r2SCAN+rVV10 predicts that isolated Na atom on defective free-standing ML 1H-MoS2 (one V_S, upper S sublayer) (where it lands from above) has a nearest-neighbor Na–S distance of 3.13 angstrom.